Calculated properties

formula	symmetry	method	remark	calculated band gap Eg [eV]
triclinic ThPbLi2Br8	P-1	DFT-HSE06	-	4.30
monoclinic FePO4	Pc	DFT-HSE06	-	4.37
BaTcO4I	C2/m	DFT-HSE06	-	1.18
monoclinic Ag2CuSe2O6	C2/m	DFT-HSE06	-	2.81
AgCd2PuO6	R3	DFT-HSE06	-	1.69
CsTl2TaO4	Imm2	DFT-HSE06	-	3.98
tetragonal PtCOCl2	P4_2/m	DFT-HSE06	-	2.82
trigonal Mn2KCs3Br8	P-3m1	DFT-HSE06	-	4.85
monoclinic PuSr2Cl8	C2/m	DFT-HSE06	-	2.40
monazite-type LaAsO4	P2_1/c	GW (G0W0 from r2SCAN)	-	7.34
rhombohedral AmRa2SbO6	R-3m	DFT-HSE06	-	2.66
monoclinic AuGeSe3	C2/m	DFT-HSE06	-	0.00
monoclinic VK2CsF6	P2_1/c	DFT-HSE06	-	3.71
monoclinic PdLaF7	P2_1/c	DFT-HSE06	-	4.32
orthorhombic CoAg3F6	Immm	DFT-HSE06	-	2.58
AgGaTeS	I212121	DFT-HSE06	-	1.59
kröhnkite-type Na2Mn(SO4)2·2H2O	-	r2SCAN+U	-	4.83
rhombohedral MgCu3K2F12	R-3m	DFT-HSE06	-	0.00
trigonal CuSr3Te2O9	P-3m1	DFT-r2SCAN	-	0.00
2H-MoS2	P63/mmc	GW (G0W0 from r2SCAN)	-	1.40
CsAgIn2Br8	P-3	DFT-HSE06	-	3.19
triclinic C13H7Cl2N2O2	P-1	DFT-HSE06	-	2.10
orthorhombic TiAg3F8	C222	DFT-HSE06	-	0.00
monoclinic ReRb2Br4F2	C2/m	DFT-HSE06	-	2.76
NaCaAcCl6	P-31c	r2SCAN+rVV10	-	5.57
YSc3In4	Pmma	DFT-r2SCAN	-	0.00
C11H13N2O5PZn	P21	DFT-HSE06	-	4.24
Rb2OsBrCl6	P-1	DFT-HSE06	-	0.89
monoclinic Al11RhMg	C2/m	DFT-r2SCAN	-	0.00
monoclinic Zn2Rb2Si8O19	C2	DFT-HSE06	-	6.22
monoclinic PdNb2Se2S4	C2/m	DFT-HSE06	-	0.00
HP-SnAgEr	-	DFT-HSE06	4f levels left out	0.00